MnNb3C (space group Cmcm)
functional: PBEsol
ρ: 8.27 g/cc
energy above the convex hull of competing phases: 68 meV per atom
density of states at the Fermi energy: 0.52 per eV per atom

CaPb2SnPo2Te2 (space group Pmmm), start: HSE06
functional: G₀W₀@HSE06 with spin-orbit coupling
energy margin of the class assignment at the G0W0 level: 0.06 eV
signed inversion gap at the G0W0 level (negative when bands are inverted): -0.66 eV
persistent inversion energy in the single-shot GW approximation: -0.06 eV

hexagonal TaMoFe$_{4}$ (space group P6$_{3}$mc, No. 186)
functional: r2SCAN
ρ: 10.38 g/cc
energy above the convex hull of competing phases: 77 meV per atom
E$_{coh}$: 5.37 eV/atom
density of states at the Fermi energy: 0.56 per eV per atom

Ca15CrMn2Bi6N6 (space group P4/mmm), (100) surface
functional: r²SCAN+rVV10
surface energy σ: 1.0 J m⁻²

monoclinic NiFeHTeO$_{6}$ (space group Pc, No. 7)
functional: r²SCAN+U
maximum local magnetic moment: 3.99 μ_B
saturation magnetic polarisation J$_{s}$: 0.35 T
energy gain of the FM state over the most stable alternative spin configuration: -37 meV per magnetic atom

Nd6Fe2Ga (space group Immm), (110) surface
functional: r2SCAN
work function φ: 3.2 eV

hexagonal barium carbonate (BaCO$_{3}$) (space group P-62m, No. 189)
functional: DD-r²SCANH with spin-orbit coupling
E$_{g}$^dir − E$_{g}$ (DD-r2SCANH): 0.06 eV

Na3BiO4 (space group P2/c), (011) surface
functional: r2SCAN
surface energy σ: 0.7 J m⁻²

cubic lithium fluoride (LiF) (space group Fm-3m, No. 225)
functional: r²SCAN0
computed direct gap E$_{g}$^dir: 13.31 eV
ρ: 2.78 g/cc
energy above the convex hull of competing phases: -782 meV per atom
experiment: band gap = 14.0 eV (rock-salt, approximate), density = 2.64 g/cm³ (single crystal, 295.4 K)

CrMoO4 (space group I41md)
functional: r²SCAN+U
ρ: 5.53 g/cc

Zn2GaO3(NO3) (space group P-1)
functional: r²SCAN+rVV10
magnetic moment: 0.0 μ_B/atom

ZrNbWN5 (space group P21/c)
functional: r2SCAN
computed direct gap E$_{g}$^dir: 1.31 eV